Computed values

Σ = 5 (310) symmetric tilt boundary about [001] in fcc copper decorated with substitutional gold, gold at an areal density of one atom per 0.20 nm² of interface, tensile loading normal to the interface at 0 K, transverse lattice held constant, 40-site bicrystal with a minimum width of 3.6 Å and interfaces 12 Å apart, strain based on the impurity-free bicrystal's length
functional: r2SCAN
remark: not fully relaxed
largest void radius at 21% strain (measured to the nearest nucleus): 2.6 Å
max. lateral slip, neighbouring atoms, 21% strain: 0.6 Å